DFT results

compound; case; method; remark; G(product complex) − G(separated reactants) at 25 °C [kJ mol⁻¹]
the aqueous cleavage of the B-N bond of B(NH2)2-NHB(NH2)2 (a cluster model of boron nitride) by F⁻; 3 further explicit waters, etchant at 1 mol/L, associative path; ωB97M-V/SMD//B3LYP-D4; this method missed its lab check; 51.3